DFT results

- HgAgTlTeSe (Pnma): r²SCAN+rVV10 formation energy -0.21 eV per atom
- LiOH (P6₃mc): r²SCAN+rVV10 formation energy -1.57 eV per atom; vs observed: LiOH (SnO type, P4/nmm): formation enthalpy -487.6 kJ/mol (298 K)
- NbPaN₂ (Pnma): r2SCAN formation energy -1.62 eV per atom
- Bi₂Mg₂Sr (P3̄m1): r2SCAN formation energy -0.76 eV per atom
- scheelite-type RbIO₄: PBE formation energy -0.68 eV per atom
- Sc5In3N (I4/mcm), no spin: PBE formation energy -0.68 eV per atom
- ordered Sr₀.₅Ca₀.₅Al₂ (F4̄3m): r2SCAN formation energy -0.31 eV per atom
- AgSn2SbTe4 (R-3m): r2SCAN formation energy -0.17 eV per atom
- Sb₃As (R3): r²SCAN+rVV10 formation energy 0.07 eV per atom
- Cu₃CsSe₃ (Pm3̄n): PBEsol formation energy -0.45 eV per atom
- RhFeCrGe (I4̄m2): r2SCAN formation energy -0.14 eV per atom
- Rb4V2O7 (C2/m): r2SCAN formation energy -2.44 eV per atom
- SrCaRhH5 (Imm2): r2SCAN formation energy -0.66 eV per atom
- Ta₆Ti₃C₇Br₂ (P3m1): r²SCAN+rVV10 formation energy -0.92 eV per atom
- MgH₂P₂O₅ (C2): PBE formation energy -1.82 eV per atom
- PtAcGe (I4₁md): r2SCAN formation energy -1.17 eV per atom
- SnCuMn (P6₃mc): r2SCAN formation energy 0.01 eV per atom
- MoWO₃N (Pc): r2SCAN formation energy -1.62 eV per atom
- ordered Ta₀.₅Nb₀.₅B (Amm2): PBE formation energy -0.81 eV per atom
- ThMgAl (P-62m): r2SCAN formation energy -0.21 eV per atom
- Be₂PtTi (Fm3̄m): r2SCAN formation energy -0.61 eV per atom
- Li3NiCoO5 (P-1): r²SCAN+U formation energy -1.63 eV per atom
- Ni₅Si₂Te₈ (R3̄m): r²SCAN+rVV10 formation energy -0.25 eV per atom
- NiBa₂O₄ (Pmn2₁): r²SCAN+U formation energy -2.04 eV per atom
- Co3NiH (Pm-3m): PBEsol formation energy 0.00 eV per atom
- NaLaAu2 (Cmcm): PBE formation energy -0.57 eV per atom
- VMnCs₂F₆ (Fm3̄m): r2SCAN formation energy -3.02 eV per atom
- VLi₄Br₆F (I4̄m2): r²SCAN+rVV10 formation energy -1.71 eV per atom
- Li9Sn2Si (Pm): r2SCAN formation energy -0.36 eV per atom
- Zn2GeS4 (I-42m): PBE formation energy -0.60 eV per atom
- FeU₄Si₃ (I4/mcm): r2SCAN formation energy -0.33 eV per atom
- Cs2CaO2 (Ibam): PBE formation energy -1.67 eV per atom